Computed values

LaPtAg (space group Pnma) by r2SCAN → Ag 4d orbital occupancy per atom 9.8, occupied Ag 4d band center relative to the Fermi level -4.90 eV
RbAgCdSe2 (space group Cmme) by r2SCAN+rVV10 → Rb 4p orbital occupancy per atom 6.0, centre of gravity of the occupied Rb 4p states with respect to the top of the valence band -10.96 eV, Ag 4d orbital occupancy per atom 9.8, centre of gravity of the occupied Ag 4d states with respect to the top of the valence band -3.53 eV, Cd 4d orbital occupancy per atom 10, centre of gravity of the occupied Cd 4d states with respect to the top of the valence band -8.16 eV
V4Mo2O13 (space group P1) by r2SCAN+U → elastic constant C24 -7.7 GPa, elastic constant C25 -5.2 GPa, elastic constant C26 17.3 GPa, elastic constant C34 -0.1 GPa, elastic constant C35 -14.6 GPa, elastic constant C36 -5.9 GPa
Rb6H2ICl3 (space group C2/m) by r2SCAN+rVV10 → hole effective mass along [010] 4.5 m_e
LiPb2BrCl4 (space group C2/m) by r2SCAN shifted to the HSE06 gap + spin-orbit coupling → photon energy at which the direct absorption coefficient reaches 1 μm⁻¹ 3.37 eV, computed onset energy in excess of the band gap Eg 0.07 eV, photon energy at which the direct absorption coefficient reaches 10 μm⁻¹ 3.69 eV, direct optical absorption coefficient α at λ = 589 nm 0.00 per μm, ideal solar cell efficiency η (thickness L = 0.5 μm, direct absorption) 1.8 %
TaAlSi (space group Fdd2) by r2SCAN → shortest Al–Si bond length 2.61 angstrom, shortest Ta–Si bond length 2.63 angstrom
C18H18AuN6NaO2S6 (space group P-1) by r2SCAN+rVV10 → rate of change of the band gap with pressure -41.6 meV/GPa, computed band gap volume deformation potential 0.50 eV, computed volume deformation potential of the minimum direct band gap 0.50 eV, bulk modulus 12.0 GPa
Sr2PtSi3 (space group Fmmm) by r2SCAN (remark: metallic, and in good metals electrons carry most of the heat) → K/G 1.51, longitudinal sound velocity 5.07 km s⁻¹, transverse wave speed cT 3.01 km s⁻¹, average elastic wave velocity vm 3.33 km s⁻¹, Debye temperature 348 K, minimum lattice thermal conductivity κ_min 0.76 W/mK